Simulation summary

1. Ba3SrTa2O9 in P6_3/m, no. 176: r2SCAN band gap pressure coefficient -10.9 meV/GPa, calculated bandgap volume deformation potential αV 0.97 eV, calculated hydrostatic deformation potential of the lowest direct gap (dE/d ln V) 0.34 eV, bulk modulus under hydrostatic loading 89.1 GPa
2. Sc12GaAl3 in P4/mmm: r2SCAN formation energy per atom -0.28 eV per atom
3. Ba2Ag12In7 in P-6, no. 174: r2SCAN Fermi-level DOS projected onto Ba 5d orbitals (per eV per Ba atom) 0.44, Fermi-level DOS projected onto Ag 4d orbitals (per eV per Ag atom) 0.041, Fermi-level DOS projected onto In 5s orbitals (per eV per In atom) 0.073, Fermi-level DOS projected onto In 5p orbitals (per eV per In atom) 0.44
4. Y5Ga6 in Cmmm: r2SCAN (remark: metallic, and in good metals electrons carry most of the heat) B/G 1.44, compressional wave velocity 5.04 km/s, shear sound velocity 3.02 km/s, vm 3.34 km/s, Debye temperature θD 349 K, minimum lattice thermal conductivity 0.76 W/mK
5. Cs2TeOF4 in Cmcm: r2SCAN average electron effective mass 2.70 mₑ
6. TlSnVI6 in P312: r2SCAN+U+rVV10 average net Bader charge per Tl atom 0.61 e, average net Bader charge per Sn atom 1.09 e, average net Bader charge per V atom 1.28 e, average net Bader charge per I atom -0.50 e
7. Tc3Pd in P6_3/mmc, no. 194: r2SCAN EFG Vzz (Tc) -3.58 ×10²¹ V/m², EFG asymmetry parameter η at the Tc site 0.79, Tc NQCC (absolute value) 11.2 MHz, highest Tc NQR frequency 1.76 MHz, EFG Vzz (Pd) -1.17 ×10²¹ V/m², EFG asymmetry parameter η at the Pd site 0.00
8. KAg5Cl8 in P-1, no. 2: r2SCAN+rVV10 per-atom electron population of the occupied K(3p) states 6.0, potassium 3p band centre (filled states only, valence band top at zero) -13.03 eV, per-atom electron population of the occupied Ag(4d) states 9.7, silver 4d band centre (filled states only, valence band top at zero) -2.62 eV, per-atom electron population of the occupied Cl(3p) states 5.5, chlorine 3p band centre (filled states only, valence band top at zero) -2.87 eV
9. SnV3O8 in P1: r2SCAN+U total magnetic moment per atom 0.25 μ_B/atom
10. La2Ag3Ga in Pmm2, no. 25: r2SCAN average net Bader charge per La atom 1.46 e, average net Bader charge per Ag atom -0.76 e, average net Bader charge per Ga atom -0.63 e
11. Ti2Pd2AlSb in I-42d, no. 122: r2SCAN Al NQCC (absolute value) 0.841 MHz, highest Al NQR frequency 0.252 MHz, EFG Vzz (Sb) 1.17 ×10²¹ V/m², EFG asymmetry parameter η at the Sb site 0.00, Sb NQCC (absolute value) 15.4 MHz, highest Sb NQR frequency 4.61 MHz
12. LaNiPdAl in R3m: r2SCAN CIE L* 81, CIE a* -1, CIE b* 4, C* 4
13. BaTm2CoO5 in Pnma: r2SCAN+U splitting between the top valence band and the next same-spin band 0.00 eV
14. Mg14CuSb in P-6m2, no. 187: r2SCAN Fermi-level DOS projected onto Cu 3d orbitals (per eV per Cu atom) 0.074, Fermi-level DOS projected onto Sb 5s orbitals (per eV per Sb atom) 0.018, Fermi-level DOS projected onto Sb 5p orbitals (per eV per Sb atom) 0.49
15. BaEuI2F2 in P4mm, no. 99: r2SCAN + SOC spin contribution to the magnetization 0.51 T
16. Tl2SrPuS4 in P2/m, no. 10: r2SCAN+rVV10 shifted to the HSE06 gap static index of refraction (electronic only) 2.71, electronic part of the relative permittivity (εel) 7.35, refractive index n (λ = 589 nm) 2.99, static electronic birefringence 0.257, Δn at 589 nm 0.424, lowest photon energy with direct absorption coefficient α_dir ≥ 1 μm⁻¹ 1.16 eV